Simulation summary

Zn4Zr2SiGeN8 (P1)
functional: PET-MAD-S 1.6+D3(BJ) (machine-learned potential)
B0: 169 GPa

Fe4Co6AlGa (#139)
functional: PET-OMat-S (machine-learned potential)
B0: 173 GPa